First-principles data

HSE gives Bi2VSbO8 (I-4) (remark: doubtful: the cell and its end members may not have kept one structure) a BiVO4–BiSbO4 mixing energy (I41/a endmembers as reference) of 12.2 meV per atom.